Calculated properties

| Crystal | Space group | Functional | Shortest distance from Ba to its first shell of neighbours [Å] | Longest distance from Ba to its first shell of neighbours [Å] |
|---|---|---|---|---|
| Ba5Te3SSe | Cm, No. 8 | HSE06 hybrid DFT | 3.273 | 3.518 |